Q: What does r²SCAN give for the (100) facet of Fe-Co compound FeCo8 [I4/mmm] (thickness t = 7.4 Å)?
A: The work function is 4.44 eV.

Q: What does PBEsol give for the (001) facet of Ni-Cu compound NiCu3 [Pmmn] (thickness t = 4.3 Å)?
A: The work function is 4.92 eV.

Task: estimate the r2SCAN+D3(BJ)-ATM result for the (001) facet of monoclinic RhBi2 (thickness t = 12.3 Å).
Answer: work function 4.29 eV

Q: What does BLYP give for the (110) facet of Sc-Pd-Cu-Sn compound ScPdCuSn [F-43m] (thickness t = 6.8 Å)?
A: The work function is 3.49 eV.

Task: estimate the r²SCAN result for the (11-20) facet of La2Pd2SiAs [P-6m2] (thickness t = 10.7 Å).
Answer: work function 3.69 eV

Task: estimate the r²SCAN result for the (100) facet of Sr-Pt-Au-Sn compound SrPtAuSn2 [P4/nmm] (thickness t = 7.0 Å) (remark: doubtful: the cell's symmetry or starting geometry may have kept it from a lower structure).
Answer: work function 3.89 eV

Task: estimate the N12 result for a (11-20)-oriented slab of Ir-Rh-Ni-Al compound IrRhNi2Al4 (approx. thickness: 8 Å, orientation: {110} (parent cubic basis), substitution: Co for outermost Al).
Answer: work function 4.68 eV

Q: What does r2SCAN+SOC give for the (10-10) facet of Ca-Pd-Bi compound Ca6PdBi2 [P-62m] (thickness t = 7.2 Å)?
A: The work function is 2.89 eV.